{"compound": "non-crystalline InGaZnO4 carrying 6.9 OH per nm² of surface", "system": "surface Zn atom (bonded to 4 O; 2.6 Å below the adsorbate-free surface's top heavy atom) beside the adsorbed product of the step O-ZrCl3* + H2O → O-ZrCl2(OH)* + HCl (earlier: ZrCl4 binds at O-H and loses Cl as HCl), coverage 0.86 per nm²", "method": "PBEsol ΔSCF on r2SCAN+rVV10 geometries", "remark": "its lab check passed, but had no case like this; one small patch, and a learned potential made the glass; the surface is metastable, as it has a lower form; the product may have lower forms", "XPS chemical shift of Zn 2p3/2 from the substrate component [eV]": 0.02}
{"compound": "clean Cu(111) surface", "system": "reaction [C6H5S]* + HfCp(NMe2)3 → NMe2* + [C6H5S]Hf(C5H5)(NMe2)2 (HfCp(NMe2)3 = (cyclopentadienyl)tris(dimethylamido)hafnium) at a full inhibitor layer of benzenethiol (bound by PhSH → C6H5S* + ½ H2; 5.4 per nm²), 1.48 nm² cell", "method": "rev-vdW-DF2//r2SCAN+rVV10", "remark": "not checked against measurements; a surface atom is drawn up, over an unknown barrier", "ΔE_rxn (separated reactants → adsorbed products) [eV]": 0.48, "ΔE, separated reactants → separated products [eV]": 1.98}
{"compound": "amorphous 1:3:6 indium-gallium-zinc oxide", "system": "O atom (bonded to 1 In, 1 Ga and 1 Zn; to 1 In, 1 Ga and 2 Zn without the defect; 2.65 Å from the defect) at interstitial H (charge -1; as H on metal; nearest metals Zn at 1.7 Å, Zn at 1.7 Å, Zn at 2.9 Å, Ga at 3.0 Å and Zn at 3.3 Å)", "method": "HSE06 on r2SCAN geometries", "remark": "such values missed their lab check; a learned potential made the glass; usually not the lowest form at this charge; includes a lasting rearrangement of the glass", "¹⁷O C_Q [MHz]": 4.66}
{"compound": "proton bound to O at the head-to-tail 90° domain wall on (011) in polar orthorhombic (Pca21) HfO2", "system": "a twin that exchanges b and c, by the operation (a,c,b), charge +1, defect at (0.25, 0.75, 0.75) of the non-polar parent's cell, 3-fold O site, one defect per 74 Å² of wall", "method": "HSE06 on r2SCAN+rVV10 geometries", "remark": "not checked against measurements; the periodic cell distorts the wall's potential step; the wall slides freely from some places; the wall is held partway through a step, so it depends on the defects' spacing; uncorrected for its images' field, which can attract the wall", "energy of attraction between the defect and the domain wall (negative if they repel) [eV]": 0.266}
{"compound": "HfO2 in the tetragonal P42/nmc phase with 6.25% aluminum and 6.25% tantalum substitution on the cation sublattice", "system": "clamped to the polar phase's (001) plane at 0% biaxial strain, in its own lowest orientation, one quasi-random Hf28Al2Ta2O64 cell", "method": "r2SCAN+rVV10", "remark": "the tetragonal cell is distorted, and is tetragonal only on average", "effective CN of Al": 4.0, "average length of bonds to Al [Å]": 1.795, "effective CN of Hf": 6.3, "average length of bonds to Hf [Å]": 2.111, "effective CN of Ta": 6.3, "average length of bonds to Ta [Å]": 2.025}
{"compound": "zinc-blende Ge0.5Si0.5", "system": "As-on-Si substitution (As(Si))", "method": "HSE06 hybrid DFT", "remark": "a less sure level; this method missed its lab check", "E(+1/0) - E_VBM [eV]": 1.09, "E_CBM - E(+1/0) [eV]": 0.00}
{"compound": "SiC", "space_group": "P6_3mc", "system": "nitrogen substituting for silicon at a double Shockley-type stacking fault on (0001), (6,2) in Zhdanov notation,, 4H polytype, Zhdanov numbers counted towards the Si face, charge +1, relative to its cubic site in the bulk on the polar fault's lower-energy side", "method": "HSE06 on r2SCAN geometries (VASP)", "remark": "not checked against measurements; uncertain by about 0.01 eV from the potential step across the fault", "site energy at 0.9 Å from the fault center toward the anion face (cubic stacking) [eV]": 0.113, "E_seg (cubic stacking, 1.6 Å from the fault midplane toward the cation face) [eV]": 0.182, "site energy at 3.5 Å from the fault center toward the anion face (cubic stacking) [eV]": 0.054}
{"compound": "the aqueous reaction H3PO4 + SiF(OH)(OSiH3)2 → SiF(OH)(OSiH3)(OP(O)(OH)2) + SiH3(OH)", "system": "undissociated molecules at 1 mol/L in pure water, no explicit solvent", "method": "LC-ωPBE-D3(BJ)/SMD//B3LYP-D4", "remark": "checked against only a few measurements", "Gibbs free energy of reaction at 25 °C [kJ/mol]": 14.2}
{"compound": "gas-phase dissociation SeMe(NCO) → SeMe + NCO", "method": "ωB97M-V//ωB97X-D3(BJ)", "remark": "not checked against measurements", "0 K bond dissociation energy [eV]": 2.56}
{"compound": "wurtzite-structure Al0.67Sc0.33N with 8.33% of its cation sites occupied by La", "system": "(0001) film at 0% biaxial strain, one quasi-random Al28Sc16La4N48 cell", "method": "r2SCAN+rVV10", "remark": "not checked against measurements", "longitudinal bulk acoustic wave velocity along the c axis, open circuit [km/s]": 8.19}
{"compound": "bare Mo(110)", "system": "reaction MoOCl4 → MoCl4* + O* at a full inhibitor layer of aniline (bound by aniline → C6H6N* + ½ H2; 2.6 per nm²), 1.54 nm² cell, gas at 10 Pa", "method": "transition-state theory on r2SCAN+rVV10", "remark": "not checked against measurements; each molecule is taken to wait as the bound ion; from a constrained structure, not a true saddle; the adsorbed precursor is ionized, so this holds only at about one per cell; with estimated vibrations", "Arrhenius activation energy for reaction from the adsorbed state (400 °C) [eV]": 1.43, "log10 A (s⁻¹), reaction from the adsorbed state, 400 °C": 12.2, "decadic logarithm of the rate coefficient in s⁻¹ for reaction out of the adsorbed state at 400 °C": 1.5, "log10 of forward reaction events per site per second at 400 °C, disregarding the reverse reaction": 1.5}
{"compound": "bulk iridium", "space_group": "Fm-3m", "system": "etch reaction Ir(s) + 2 Hacac(g) → Ir(acac)2(g) + H2(g)", "method": "RPBE//r2SCAN+rVV10", "remark": "only r2SCAN+rVV10 has a lab check's verdict", "energy of the overall reaction per atom removed [eV]": 2.60}
{"compound": "electron-attachment-induced fragmentation of vapor-phase CrO(OH) into Cr(OH)⁻ and neutral O", "method": "B2GP-PLYP-D3(BJ)//ωB97X-D3(BJ)", "remark": "not checked against measurements", "thermochemical threshold at 0 K [eV]": 4.72}
{"compound": "(-111) facet of monoclinic HfO2 hydroxylated to 2.3 terminal and 2.3 bridging OH sites per nm²", "system": "band of the scissor of CH2 bonded to C and S (one mode per cell) at the reacting site after the step OH* + EtSH → SEt* + H2O, 1.3 nm² cell", "method": "DFT (PBEsol)", "remark": "not checked against measurements; the product may have lower forms; rough, from few k-points", "IIR per cell (in-plane, x + y) [km/mol]": 9.2}
{"compound": "2H-AlN", "system": "Sn-on-Al substitution (Sn(Al)), charge +1, no free-carrier scattering, averaged over directions", "method": "r2SCAN + T-matrix and Boltzmann transport", "remark": "this method missed its lab check on dopants that give free carriers; the defect's scattering is probably a little low", "phonon thermal conductivity at 300 K and a defect density of 1 × 10¹⁷ cm⁻³ [W/m·K]": 343, "lattice thermal conductivity at 300 K for a defect concentration of 1 × 10¹⁸ cm⁻³ [W/m·K]": 329, "κph (T = 300 K, n_def = 1 × 10¹⁹ cm⁻³) [W/m·K]": 264, "lattice thermal conductivity at 300 K for a defect concentration of 1 × 10²⁰ cm⁻³ [W/m·K]": 137, "300 K lattice thermal conductivity at a defect density of 1E21 cm-3 [W/m·K]": 41.8}
{"compound": "bond scission of adsorbed CH3CH that gives CH3C* and H* on ruthenium (0001)", "method": "harmonic transition-state theory on r2SCAN+rVV10//rev-vdW-DF2", "remark": "the same calculation in rev-vdW-DF2 missed its lab check on barriers", "log10 of the rate constant of the forward reaction in s⁻¹ at 200 °C": 13.0, "log10 of the rate constant of the forward reaction in s⁻¹ at 300 °C": 13.1, "log10 of the rate constant of the forward reaction in s⁻¹ at 400 °C": 13.1, "log10 of the reverse rate constant in s⁻¹ at 300 °C, per site at unit coverages": 5.3}
{"compound": "clean Si(001)-(2×1) with one top-layer P neighbour that is not bonded to the reaction site, at the nearest like site", "system": "reaction AsH3(g) → AsH2* + H* (dissociative adsorption) at the two atoms of one dimer (bare Si and bare Si), 2.36 nm² cell", "method": "r2SCAN+rVV10", "remark": "not checked against measurements", "overall reaction energy, from the separated reactants to the product [eV]": -2.57}
{"compound": "Al3Zr", "space_group": "Pm-3m", "system": "vacancy on the Zr sublattice (V(Zr))", "method": "RPBE", "remark": "the same calculation in r2SCAN missed its lab check on diffusion in compounds", "E_f,eff (300 °C, stoichiometric composition) [eV]": 0.59}
{"compound": "gaseous Mn(EtCp)2", "method": "r2SCAN-D4//PBE0-D3(BJ)", "remark": "a ground state's spin is unsure", "energy of the sextet relative to the doublet [kJ/mol]": 35.3}
{"compound": "disordered RuO2/Ru(0001) with 3.8 OH nm⁻², a stand-in for ruthenium's native oxide", "system": "reaction O-[C3H9Si]* + HfCl4 → O-HfCl3* + [C3H9Si]Cl at a full inhibitor layer of (dimethylamino)trimethylsilane (bound by SiMe3(NMe2) + H* → SiC3H9* + C2H7N; 2.5 per nm²), 1.57 nm² cell, gas at 10 Pa", "method": "transition-state theory on optB88-vdW//r2SCAN+rVV10", "remark": "not checked against measurements; its electronic state is in doubt; one patch of a glass that a learned potential made; with estimated vibrations", "decadic logarithm of the rate coefficient in s⁻¹ for reaction out of the adsorbed state at 250 °C": -14.2}
{"compound": "amorphous 1:1:4 indium-gallium-zinc oxide", "system": "Zn atom (neighbours O at 1.92, 1.96 and 1.98 Å; nearest metal Zn at 2.74 Å; 1.99 Å from the defect) with the most spin in its sphere at an O vacancy (charge +1; the missing O was bonded to 4 Zn; nearest metals Zn at 2.0 Å, Zn at 2.1 Å, Zn at 2.2 Å, Zn at 3.2 Å and Zn at 3.3 Å)", "method": "HSE06 on r2SCAN geometries", "remark": "not checked against measurements; a learned potential made the glass; the isotropic part lacks core polarization; this form is never the stable one in HSE06", "isotropic HFCC of ⁶⁷Zn [MHz]": 239, "smallest-magnitude principal value of the ⁶⁷Zn hyperfine tensor [MHz]": 228, "principal ⁶⁷Zn HFCC (middle in magnitude) [MHz]": 230, "⁶⁷Zn hyperfine principal value (largest in magnitude) [MHz]": 259}
{"compound": "MgO", "space_group": "Fm-3m", "system": "Sr-on-Mg substitution (Sr(Mg))", "method": "DD-RSH-CAM", "zero-phonon line for electron capture in charge state +1 [eV]": 7.32, "relaxation energy for electron capture in charge state +1 [eV]": 1.38, "average vibrational quantum for electron capture by a centre of charge +1 [meV]": 68, "Huang–Rhys factor (lower bound) for electron capture in the +1 charge state": 20.3, "classical electron capture barrier for charge state +1 [eV]": 6.40, "peak photon energy emitted if electron capture by the +1 charge state is radiative [eV]": 5.94}
{"compound": "tetragonal BaTiO3", "space_group": "P4mm", "system": "interstitial Ni (Ni(i)), in the growth that favours it most, with chemical potentials relative to the elements of 0 eV for Ni", "method": "r2SCAN with HSE06 band edges", "remark": "the perfect host is probably unstable at 0 K; not converged with the cell's size; a lower state may be missing; not checked against measurements", "formation energy at the VBM for charge state +4 [eV]": -3.59}
{"compound": "F/W(110) at a coverage of 7.1 atoms/nm²", "system": "recoil ejection of F from the surface, kick along the outward normal to the F atom, which has 2 F-W bonds to the surface and is outermost, 0.85 nm² cell at 0 K", "method": "r2SCAN meta-GGA", "mean length of its F-W bonds to the surface (before the kick) [Å]": 2.12, "Bader charge on the kicked F atom before the kick [e]": -0.69, "mean partial charge from Bader analysis on the tungsten attached to it before momentum transfer [e]": 0.26}
{"compound": "non-crystalline SiO2 with 4.1 surface OH groups per square nanometer", "system": "reaction O-H* + HfCp2Cl2 → O-Hf(C5H5)Cl2* + CpH (HfCp2Cl2 = dichlorobis(cyclopentadienyl)hafnium) at a full inhibitor layer of bis(dimethylamino)dimethylsilane (bound by SiMe2(NMe2)2 + H* → SiC4H12N* + C2H7N; 2.1 per nm²), less one molecule per cell,, 1.45 nm² cell, gas at 10 Pa", "method": "transition-state theory on optB88-vdW//r2SCAN+rVV10", "remark": "not checked against measurements; one patch of a glass that a learned potential made; the reference layer relaxed to a lower form; the slab has a lower form; with estimated vibrations", "decadic logarithm of the rate coefficient in s⁻¹ for reaction out of the adsorbed state at 250 °C": -0.5}
{"compound": "dissociation of adsorbed C2H5 into adsorbed CH3 and CH2 on Si-terminated C49 TiSi2(021) (lattice parameters a < c < b)", "method": "optB88-vdW//rev-vdW-DF2", "remark": "not checked against measurements", "reaction energy with each species adsorbed separately [eV]": -0.05}
{"compound": "amorphous ternary oxide containing gallium and zinc in a mole ratio of 1 to 5", "system": "Zn atom (bonded to 3 O; to 4 O without the defect; 3.64 Å from the defect) at interstitial H (charge -1; as a hydroxyl; nearest metals Zn at 2.4 Å, Zn at 2.4 Å, Zn at 2.6 Å, Zn at 2.6 Å and Zn at 3.3 Å)", "method": "HSE06 on r2SCAN geometries", "remark": "such values missed their lab check; a learned potential made the glass; it may ionize in a larger cell; metals trap two of the electrons, and in HSE06 such forms are almost never as stable as charge +1; includes a lasting rearrangement of the glass", "⁶⁷Zn NQCC (C_Q) [MHz]": 20.3}
{"compound": "Ni(MeCp)2 adsorbed on hydroxylated α-Al2O3(0001), with 15.3 bridging OH per nm²", "system": "coverage 0.73 per nm², intact", "method": "ωB97M-V//r2SCAN+rVV10", "remark": "not checked against measurements", "E_ads (negative for stable adsorption) [eV]": -0.88}
{"compound": "gas-phase reaction WCl4 + NH3 → WCl3(NH2) + HCl", "method": "CCSD(T)//PBE0-D3(BJ)", "remark": "not checked against measurements", "298 K reaction enthalpy [kJ/mol]": 38.0}
{"compound": "amorphous Ga2O3", "system": "Ga atom (bonded to 4 O; 1.94 Å from the defect) at an O vacancy (charge 0; the missing O was bonded to 3 Ga; nearest metals Ga at 1.6 Å, Ga at 1.6 Å, Ga at 1.9 Å, Ga at 3.4 Å and Ga at 3.5 Å)", "method": "LAK on r2SCAN geometries", "remark": "such values missed their lab check; a learned potential made the glass", "nuclear quadrupole coupling constant C_Q of ⁷¹Ga [MHz]": -22.3}
{"compound": "polar orthorhombic (Pca21) HfO2 with Si on 3.12% of the cation sites", "system": "stress-free, one quasi-random Hf31SiO64 cell", "method": "r2SCAN+rVV10", "mass density [g cm⁻³]": 10.355, "effective phonon frequency of the polar modes [cm⁻¹]": 300}
{"compound": "electron-attachment-induced cleavage of vapor-phase SnHF2 into neutral SnF2 and the atomic hydrogen anion", "method": "r2SCAN-D4//ωB97X-D3(BJ)", "remark": "not checked against measurements", "thermochemical threshold at 0 K [eV]": 0.26}